Computed values

| compound | symmetry | system | theory | remark | result |
|---|---|---|---|---|---|
| chlorinated monoclinic HfO2(-111), with 2.3 terminal Cl and 6.9 bridging Cl per nm² | - | recoil ejection of O from the surface, kick 25° from the outward normal at a random open azimuth to the O atom, which has 3 O-Hf bonds to the surface and lies 2.20 Å below the highest atom, 1.31 nm² cell at 0 K, one trajectory after a recoil of 11.75 eV | r2SCAN molecular dynamics | - | net upward shift of the oxygen atom 5.37 fs into the trajectory 0.57 angstrom; net upward shift of the oxygen atom 10.55 fs into the trajectory 1.05 angstrom; net upward shift of the oxygen atom 17.28 fs into the trajectory 1.51 angstrom; net upward shift of the oxygen atom 27.72 fs into the trajectory 2.03 angstrom; net upward shift of the oxygen atom 42.41 fs into the trajectory 2.58 angstrom; net upward shift of the oxygen atom 54.99 fs into the trajectory 3.00 angstrom |
| Ta interstitial in a-Ta40W35Si25 | - | optimized from starting points in the largest free-volume pockets, avg. over sites | DFT (r2SCAN) | not checked against measurements; a learned potential made the glass; the glass settled further at some sites; an estimate, as the glass settled further at some sites | dissolution energy relative to bulk Ta 1.24 eV |
| H/Ge(001)-(2×1), H-covered everywhere but the reaction site | - | reaction B2H6(g) → BH3* + BH3(g) (dissociative adsorption; one BH3 stays on the Ga atom) at the two atoms of one dimer (bare Ge and bare Ga), A = 2.56 nm² per surface cell | r2SCAN+rVV10 | the saddle covers only part of the step | R(B-Ga) in the transition-state geometry, new bond 2.44 angstrom; R(B-B) in the transition-state geometry, bond broken 1.92 angstrom; R(B-H) in the transition-state geometry, shorter of the two bonds broken 1.34 angstrom; transition-state interatomic distance of the B–H bond broken in the reaction, larger of two values 1.82 angstrom; lower bound on the TS imaginary frequency 330 cm^-1 |
| amorphous oxide with a metal composition of In:Ga:Zn = 3:1:1 | - | In atom (bonded to 5 O; to 4 O without the defect; 3.85 Å from the defect) at interstitial H (charge -1; as a hydroxyl; nearest metals Ga at 2.5 Å, In at 2.6 Å, In at 2.6 Å, Ga at 2.6 Å and In at 3.1 Å) | DFT (r2SCAN) | not checked against measurements; a learned potential made the glass; metals trap two of the electrons, and in HSE06 such forms are almost never as stable as charge +1; without the cell's charged background, about 0.2 eV higher per unit of positive charge; with the core hole its sign may differ | In 1s binding energy shift in the initial-state approximation, relative to the In mean in the pristine film -0.07 eV; initial-state In 1s core-level binding energy shift relative to the same atom in the defect-free structure 0.05 eV |
| amorphous In-Ga-O with In:Ga = 2:1 | - | O atom (bonded to 1 In and 2 Ga; 3.16 Å from the defect) at interstitial H (charge +1; as a hydroxyl; nearest metals In at 2.3 Å, In at 2.6 Å, In at 2.7 Å, In at 2.7 Å and Ga at 3.0 Å) | HSE06 on r2SCAN geometries | such values missed their lab check; a learned potential made the glass | ¹⁷O quadrupole coupling C_Q (eQV_zz/h) -4.01 MHz |
| intermediate in the aqueous oxidation of the Si-Si bond of SiF-Si at a corner of a ten-atom cage cut from silicon and capped with H, as on a (111) face (a cluster model of silicon) by HO2⁻ | - | 3 further explicit waters, etchant at 1 mol/L, multistep oxidation; at this point: with the bond whole | B3LYP-D4/C-PCM | - | Si–Si distance to the leaving group 2.341 angstrom |
| monoclinic ZrO2 | P21/c | C–Ta complex (C_O–Ta_Zr), charge 0, spin 1/2, on the O site with 4 Zr at a mean 2.21 Å, about C1 symmetry, nucleus: O with 4 Zr at 2.15 to 2.27 Å, 2.76 Å from the atom with the most spin | r2SCAN on HSE06 geometries | this charge is never the stable one | oxygen-17 quadrupole coupling constant (QCC) -0.71 MHz; ∫(ρ↑ − ρ↓) dV over the atom's Voronoi cell 0.021 electrons |
| amorphous Ga-Zn-O with Ga:Zn = 5:1 | - | O atom (bonded to 3 Ga; 3.19 Å from the defect) at interstitial H (charge +1; as a hydroxyl; nearest metals Ga at 2.4 Å, Ga at 2.4 Å, Ga at 2.4 Å, Ga at 2.5 Å and Ga at 2.9 Å) | DFT (r2SCAN) | such values missed their lab check; a learned potential made the glass | ¹⁷O quadrupole coupling C_Q (eQV_zz/h) 6.02 MHz; asymmetry parameter η of the electric field gradient tensor 0.46 |
| 4H-SiC | - | B–Cl complex (B_Si–Cl_C), 4H polytype, charge +1, spin 1/2, on the hexagonal site of C and the quasi-cubic site of Si, about C1 symmetry, nucleus: Si with 4 C at 1.89 to 1.91 Å and 1 Si at 2.64 Å, 2.64 Å from the atom with the most spin | r2SCAN on HSE06 geometries | - | ∫(ρ↑ − ρ↓) dV over the atom's Voronoi cell 0.054 electrons |
| hexagonal La2O3 | P-3m1 | Cr on La's site, charge -1, spin 2, about C1 symmetry, nucleus: La with 7 O at 2.34 to 2.80 Å, 4.03 Å from the atom with the most spin | PBEsol on HSE06 geometries | hardly checked against measurements for such a metal; the isotropic part lacks core polarization | ¹³⁹La Fermi contact hyperfine coupling 2.37 MHz; lanthanum-139 axial hyperfine parameter b (with A∥ = a + 2b) 0.33 MHz |
| gaseous MoCl3(NEtMe) | - | name: trichloro(ethylmethylamido)molybdenum | binary-encounter-Bethe (BEB) theory on G0W0 levels//ωB97X-D3(BJ) | not checked against measurements | electron-impact TICS at 10 eV 0.251 Å²; electron-impact TICS at 12 eV 1.09 Å²; electron-impact TICS at 15 eV 4.39 Å²; electron-impact TICS at 20 eV 10.6 Å²; electron-impact TICS at 30 eV 19.0 Å²; electron-impact TICS at 50 eV 25.6 Å² |
| Pt2Si (platinum silicide) | I4/mmm | free-standing [001] nanowire (d = 0.77 nm), modeled as a periodic Pt12Si6 cell of 18 atoms | RPBE on rescaled r2SCAN geometries | run without spin, though it may be magnetic | density of states at the Fermi level 0.857 states/(eV atom) |
| MgO | Fm-3m | Hf on Mg's site, charge 0, spin 1, about C2h symmetry, nucleus: O with 5 Mg at 2.02 to 2.18 Å and 1 Hf at 2.22 Å, 2.22 Å from the atom with the most spin, mean of 2 alike | hybrid DFT (HSE06) | - | ¹⁷O principal hyperfine coupling constant (smallest in magnitude) -4.89 MHz; intermediate-magnitude principal value of the ¹⁷O hyperfine tensor -10.7 MHz; principal component of A(¹⁷O) with the largest absolute value -13.9 MHz; A_iso^core(¹⁷O) 2.44 MHz |
| selenium-doped cubic BN (space group F-43m), 1.56% N-site substitution, 1.3×10²¹ cm⁻³ | - | periodic dopants in charge state q = 0, undoped lattice parameters from r2SCAN, w/o SOC | HSE06 on r2SCAN geometries | not checked against measurements | zone-folding-corrected Fermi velocity ratio v_F(doped)/v_F(undoped band) 1; spectral weight retained by the unfolded band at E_F 92 %; Se character of the band at the Fermi surface 4.0 %; fraction of the band on the replaced host atom prior to doping, at the Fermi surface 0.6 % |
| AlCl3* → AlCl2* + Cl* over Al-terminated Al3Ta(110) in the presence of 8.6 CH3 per nm² | - | in-plane cell area 1.4 nm² | harmonic transition-state theory on RPBE//rev-vdW-DF2 | the layer has a lower arrangement that the search missed; any barrier to entering the layer is left out; no saddle was found on the path; may be too fast, as any rise to the separated fragments isn't counted | log10(reaction probability per collision from the gas) at 300 °C, site blocking by the layer ignored -31.8 |
| initially bare β-Si3N4(10-10), after replacing 4.5 N per nm² by 3 Br each | - | 1.32 nm² cell | r2SCAN+rVV10 | a rebuilt layer, which a real surface needn't reach | broken back-bond count per simulation cell 18 |
| wurtzite GaN | P63mc | Fe on Ga's site next to Ge on Ga's site, charge 0, spin 2, about C1 symmetry, nucleus: Fe with 4 N at 2.02 to 2.10 Å, part of the defect and with the most spin | PBEsol on HSE06 geometries | - | ∫(ρ↑ − ρ↓) dV over the atom's Voronoi cell 3.428 electrons |
| amorphous In-Zn-O with In:Zn = 5:1 | - | In atom (neighbours O at 1.99, 2.02, 2.07 and 2.08 Å; nearest metal In at 3.25 Å; 2.17 Å from the defect) at an O vacancy (charge +2; the missing O was bonded to 3 In; nearest metals In at 1.9 Å, In at 2.0 Å, In at 2.2 Å, In at 3.7 Å and In at 3.9 Å) | HSE06 ΔSCF on r2SCAN geometries | not checked against measurements; a learned potential made the glass; without the cell's charged background, about 0.2 eV higher per unit of positive charge | ΔBE(In 3d) relative to the In mean in the defect-free film 0.51 eV |
| the gas-phase oxidative addition RhCp(CO) + SiHCl3 → RhH(SiCl3)Cp(CO) | - | - | ωB97X-D3(BJ) | - | silicon–hydrogen distance across the broken bond in the product 2.37 angstrom; Mayer bond order of the broken Si-H bond in the product 0.11; Rh–Si internuclear separation for the product's new bond 2.26 angstrom; Mayer bond order between the newly bonded Rh and Si atoms in the product 0.95; Rh–H internuclear separation for the product's new bond 1.56 angstrom; Mayer bond order between the newly bonded Rh and H atoms in the product 0.80 |
| gaseous RhO(hfac)(CO) | - | hfac: hexafluoroacetylacetonate | r2SCAN-D4//ωB97X-D3(BJ) | the singlet is spin-contaminated, so the true gap may be twice this | E(singlet) − E(triplet) 32.3 kJ mol⁻¹ |
| β-Ga2O3 | C2/m | Li–vacancy complex (Li_Ga–V_O), charge +1, spin 1/2, on the Ga site with 4 O at a mean 1.84 Å and the O site with 3 Ga at a mean 1.91 Å, about C1 symmetry, nucleus: Li with 3 O at 1.76 to 1.87 Å, part of the defect, 1.87 Å from the atom with the most spin | hybrid DFT (HSE06) | - | smallest-magnitude principal value of the ⁷Li hyperfine tensor 2.47 MHz; ⁷Li principal hyperfine coupling constant of intermediate magnitude -6.68 MHz; largest-magnitude principal value of the ⁷Li hyperfine tensor -7.63 MHz |
| In-site-doped InAs (F-43m) with 5.6×10²⁰ Sc atoms per cm³ (3.12% of that sublattice) | - | without spin-orbit coupling, r2SCAN+rVV10 cell size and shape kept as before doping, periodically spaced neutral dopants | TASK on r2SCAN geometries | not checked against measurements | host-core-aligned shift of the valence band maximum (VBM) with doping -0.073 eV; band-unfolding weight of the VBM state 95 %; projection of the VBM state onto Sc 2.6 %; ΔE_CBM (doped minus undoped, host cores aligned) 0.104 eV; remaining spectral weight at the bottom of the conduction band 95 %; Sc share of the CB edge 0.4 % |
| isolated Nb adatom on Ta(100) | - | - | transition-state theory on RPBE with r2SCAN+rVV10's prefactor | the same calculation in r2SCAN+rVV10 missed its lab check on barriers | adatom hop rate per path along the easy diffusion direction at 25 °C 0.028 s⁻¹; adatom hop rate per path along the easy diffusion direction at 100 °C 18 s⁻¹; adatom hop rate per path along the easy diffusion direction at 250 °C 29000 s⁻¹; adatom hop rate per path along the easy diffusion direction at 400 °C 1.7e+06 s⁻¹ |
| pristine Rh(111) | - | ordered monolayer of the alcohol C18H38O (R-OH → RO* + ½ H2, R = octadecyl), Γ = 4.02 molecules nm⁻², 1/cell | rev-vdW-DF2 | this kind of calculation missed its lab check; such tilts were far too large | polar angle of the tail axis measured from the substrate normal 45 deg |